Benchmark for YCr4Al8 (I4/mmm)

Lattice constant a. Calculations give 8.929 Å with DFT-PBE. Measurements give 8.94 Å (CeMn4Al8 type).

Lattice constant c. Calculations give 5.054 Å with DFT-PBE. In the lab it is 5.12 Å (CeMn4Al8 type).